Simulation summary

formula  space group  functional  largest site-resolved magnetic moment [μ_B]  spontaneous magnetization [T]  energy of the lowest non-ferromagnetic order relative to the ferromagnetic state [meV per magnetic atom]
CuF₇NaV  C2/c, No. 15  r²SCAN+U  0.76  0.00  -17
FeLi₃N₂  Ibam, No. 72  DFT-r2SCAN  2.97  0.00  -747